Simulation summary

Crystal & Symmetry & Functional & Result \\
\hline
Hf2LaF11 & Ibam & r²SCAN & largest phonon frequency in the Brillouin zone 654 1/cm; highest zone-centre LO frequency 654 1/cm; centroid of the phonon DOS 264 1/cm; ΘD from the first moment of the phonon DOS 507 K; maximum phonon gap width Δω_max 73 1/cm; vibrational energy at 0 K 49.1 meV per atom \\
IrMn2 & Cmcm & r²SCAN & largest phonon frequency in the Brillouin zone 271 1/cm; centroid of the phonon DOS 178 1/cm; ΘD from the first moment of the phonon DOS 341 K; maximum phonon gap width Δω_max 0 1/cm; vibrational energy at 0 K 33.0 meV per atom; cv at 298 K 0.232 J/(g K) \\